Computed values

At the DFT (r2SCAN) level, Ca6Cu2Sn7 (C2/m) shows a formation energy per atom of -0.62 eV/atom. At the r2SCAN+rVV10 level, Mg3TeSe2 (Cmc21) shows a magnetization M of 0.00 μB/atom. At the DFT (r2SCAN) level, TcAs4 (P-1) shows a magnetization M of 0.00 μB/atom. At the r2SCAN+rVV10 level, CeZr6O14 (Pmm2) shows a magnetization M of 0.00 μB/atom. According to DFT (r2SCAN), RuCuBe2 (P4/mmm) has a formation energy per atom of -0.30 eV/atom. At the DFT (r2SCAN) level, neutral V_O in PbAu3O6 (C2/m) (O-rich chemical potentials) shows a defect formation enthalpy ΔH_f of 1.55 eV. At the r2SCAN+D3 level, the (100) surface of schmitterite (UTeO5) (Pbcm) (remark: the crystal distorts in a learned potential) shows an E_vac − E_VBM (semilocal DFT) of 6.62 eV and a χ (semilocal DFT) of 4.29 eV. At the DFT (r2SCAN) level, MgVSi2O6(010) surface (C2/c) shows a r2SCAN E_ads(CH4, molecular) of -0.31 eV. At the DFT (r2SCAN) level, NiCuAl (P-3m1) shows a magnetization M of 0.00 μB/atom. According to DFT (r2SCAN), Bi2In3O8 (C2/m) has an elongation of the equilibrium crystal shape of 1.04, a flatness of the Wulff construction of 2.84, a fractional area of the dominant set of symmetry-equivalent faces on the Wulff polyhedron of 58 %, a Wulff-averaged surface energy of 0.465 J m-2 and a nanoparticle formation energy (size 5 nm) of -1.404 eV/atom. According to an optimally tuned hybrid (PBE-based, with a spin-orbit correction), ZnIn2SeS3 (P2/m) has a computed optimally tuned hybrid-functional separation between the lowest direct gap and the fundamental gap of 0.02 eV. According to hybrid DFT (HSE06), K3Ag3As2 (R-3m) has a computed band gap of 1.82 eV. According to r2SCAN+rVV10, Sr3In8Sn3 (Immm) has a shear modulus of 15 GPa and an elastic modulus (E) of 41 GPa. At the DFT (r2SCAN) level, the (213) surface of PdAu3 (I4/mmm) shows an E_surf of 1.20 J m-2. According to DFT (r2SCAN), Nb6C5 (Pmmm) has a computed band gap of 0.00 eV. Measurements on Nb6C5 (phase not stated) find a band gap of 0 eV (a metal, no gap). According to hybrid DFT (HSE06), CuHgInTe3 (Cm) has a computed min. direct gap of 0.53 eV and a computed band gap in the presence of spin-orbit coupling of 0.31 eV. According to r2SCAN+rVV10, In26GaP27 (F-43m) has a formation energy per atom of -0.35 eV/atom. At the DFT (r2SCAN) level, hexagonal LiZnSb shows an average volume per atom of 20.2 Å3/atom. According to hybrid DFT (HSE06), K2Zn2O3 (P21/c) has a computed min. direct gap of 3.10 eV, a D_calc of 4.07 g/cm3 and a signed distance to the hull of all other phases (positive above) of 2 meV/atom. According to SCAN, wurtsalt ZnZrN2 has a D_calc of 6.26 g/cm3. At the r2SCAN+rVV10 level, Cu8Cd3RhSn4Te8Se8 (Imm2) shows a largest atomic magnetic moment of 0.45 Bohr magnetons, a saturation magnetic polarisation J_s of 0.00 T, an absolute value of the spin polarization at E_F of 0.00 % and a FM stabilisation energy against the most favourable competing order of -21 meV per magnetic atom. At the DFT (r2SCAN) level, Ba2ZnO3(013) surface (Pnma) shows an ionisation energy of 3.58 eV. At the DFT (r2SCAN) level, ZrFe6Ga6 (Immm) shows a shear modulus of 77 GPa and an elastic modulus (E) of 195 GPa. At the DFT (r2SCAN) level, Rh2CuZn3 (Cmmm) shows a magnetization M of 0.00 μB/atom.